Computed values

| formula | space group | system | theory | remark | result |
|---|---|---|---|---|---|
| MnBi2FeO6 | No. 148 | - | r2SCAN | - | lattice constant a 5.647 Å; unit cell dimension c 12.97 Å; mass per unit volume 8.692 g/cm^3; ⟨d_NN⟩ 2.037 Å; average nearest-neighbor distance around Bi (CN = 6) 2.401 Å |
| Mn2V3O8 | C2/m | Bi substituting for Mn, 1 in 4 | r2SCAN+rVV10 | - | density of states within about 0.4 eV of the Fermi energy 0.267 states/eV per atom; spin polarisation of the electronic states near the Fermi level 99.60 %; total magnetization of the cell 22 Bohr magnetons; max. atomic spin moment m_s 4.292 Bohr magnetons |
| HfGeO4 | I41/a | - | GW (G₀W₀@PBEsol) | - | theoretical max. energy gap near E_F 6.326 eV; theoretical energy gap between occupied and unoccupied states 6.326 eV |
| NaLiMn2Cl6 | No. 146 | - | WC | doubtful: it includes the strain energy of another functional's geometry | NaMnCl3–LiMnCl3 mixing energy (R-3 endmembers as reference) 2.985 meV atom⁻¹ |
| In2Al2S3Se | - | sheet | HSE06@PBE | - | theoretical bandgap 3.0 eV |
| Cd2HgS2Te | No. 119 | (100) slab, 8.6 Å thick layer | LDA | - | E_vac − E_CBM 4.7 eV |
| chalcopyrite GaAlAs2 | No. 122 | (110) slab, 6.0 Å thick layer | GW (G₀W₀@r2SCAN) | - | theoretical bandgap 1.4 eV |
| Ga2Se2Te | No. 109 | tin-for-tellurium substitution (Sn(Te)), 1 out of 8 | PBEsol+D3 | doubtful: it includes the strain energy of another functional's geometry | substitutional energy 1.3 eV |